{"compound": "Zr2TiRh9", "space_group": "P-3m1", "method": "GGA-PBEsol", "atomic volume [Å³/atom]": 15}
{"compound": "ordered W0.5Mo0.5Ru", "space_group": "Pmmm", "method": "revTPSS", "atomic volume [Å³/atom]": 14}